DFT results

monoclinic ZrO2 (P21/c), vacancy of Zr, charge -3, spin 1/2, about C1 symmetry, nucleus: Zr with 7 O at 1.96 to 2.32 Å, 4.68 Å from the atom with the most spin
functional: DD-PBE0 on HSE06 geometries
remark: this charge is never the stable one; the isotropic part lacks core polarization
anisotropic component (A∥ − A_iso)/2 of the ⁹¹Zr hyperfine tensor: -0.34 MHz